DFT results

A Li_Al center in wurtzite aluminium nitride (space group P63mc) (charge -1, spin 1/2, about C3v symmetry, nucleus: Al with 4 N at 1.89 to 1.91 Å, 2.83 Å from the atom with the most spin) was studied in r2SCAN on HSE06 geometries (remark: the isotropic part lacks core polarization), where its ²⁷Al isotropic hyperfine coupling constant equals 5.34 MHz and its ²⁷Al dipolar hyperfine coupling b (A∥ = a_iso + 2b) equals 0.35 MHz. The Al_Si-Au_Si associate in diamond cubic elemental silicon (space group Fd-3m) (charge 0, spin 1, about C3v symmetry, nucleus: Al with 3 Si at 2.43 Å and 1 Au at 2.56 Å, part of the defect, 2.56 Å from the atom with the most spin) was studied in PBEsol on HSE06 geometries (remark: the ground state is unsure; the isotropic part lacks core polarization), where its ²⁷Al isotropic hyperfine coupling constant equals -4.91 MHz and its ²⁷Al dipolar hyperfine coupling b (A∥ = a_iso + 2b) equals -0.54 MHz.